| compound | space group | functional | result |
|---|---|---|---|
| SrCaSn2O6 | P4/mmm | rigid-ion Morse (force field) | Hill-averaged shear modulus GH 92.54 GPa; E_VRH 232.0 GPa; elastic stiffness coefficient c11 299.9 GPa; elastic stiffness coefficient c12 86.69 GPa; elastic stiffness coefficient c13 84.96 GPa; elastic stiffness coefficient c33 300.6 GPa |
| elpasolite cesium sodium yttrium fluoride | - | PET-MAD-S 1.6+D3(BJ) (machine-learned potential) | Hill-averaged shear modulus GH 22.99 GPa; E_VRH 57.98 GPa; elastic stiffness coefficient c11 71.02 GPa; elastic stiffness coefficient c12 25.06 GPa; elastic stiffness coefficient c44 23.00 GPa; Poisson's ratio νH in the Hill approximation 0.261 |